Simulation summary

Fe3 O12 Ru1 Sr4 (space group P4/mmm) by HSE -> largest local spin magnetic moment μ_spin 4.048 μB